DFT results

HfTi3 (P6/mmm); DFT-r2SCAN; V/N 18.7 Å³/atom
Ca3BiO6 (R-3); DFT-r2SCAN; V/N 15.2 Å³/atom